Simulation summary

optB88-vdW//rev-vdW-DF2 gives the reaction H2O2* → OOH* + H* on Rh(111) precovered with 2.5 Me-amd per nm² (1.57 nm² cell, Me-amd: N,N'-dimethylacetamidinate) (remark: the same calculation in rev-vdW-DF2 missed its lab check on clean surfaces' barriers; a reactant or product has no intact minimum) an E_TS − E_IS, with the adsorbed reactant as initial state of 0.52 eV. r²SCAN+rVV10//rev-vdW-DF2 predicts that CH3CH2I* dissociation to CH2CH2I* and H* on the PhEt-covered Ru(0001) surface (1.3 PhEt/nm²) (1.59 nm² cell, PhEt: ethylbenzene) (remark: the same calculation in rev-vdW-DF2 missed its lab check on clean surfaces' barriers; a reactant or product has no intact minimum; further bonds break past the saddle) has an E_TS − E_IS, with the adsorbed reactant as initial state of 0.16 eV. rev-vdW-DF2 gives *MoOF4 → *MoOF3 + *F on CO*-precovered Mo(110), 10.7 CO* nm⁻² (1.12 nm² cell) (remark: this method missed its lab check on clean surfaces' barriers; a ligand has nearly left the adsorbed molecule) an E_TS − E_IS, with the adsorbed reactant as initial state of 0.38 eV. rev-vdW-DF2 predicts that the reaction CHNH* → CNH* + H* on Al/Ru-terminated RuAl(110) (remark: this method missed its lab check) has an E_TS − E_IS, with the adsorbed reactant as initial state of 0.77 eV. RPBE//rev-vdW-DF2 predicts that the reaction CHCCHC* → CCHCC* + H* on Ir(100) has an E_TS − E_IS, with the adsorbed reactant as initial state of 1.11 eV.